Simulation summary

## Ag6CuNiIn4 (Cm)
HISS results
mixing energy relative to Ag3CuIn2 and Ag3NiIn2 in the Amm2 structure: 0.103 meV/atom

## CsPbO6I (P312, No. 149), under an applied pressure of 5 GPa
r2SCAN results
lattice parameter a: 5.408 Å
lattice parameter c: 6.235 Å
density: 5.920 g/cc
average nearest-neighbour interatomic distance: 2.028 Å
minimum distance from Cs to its nearest neighbors: 2.883 Å
distance from Cs to its farthest first-shell neighbor: 2.883 Å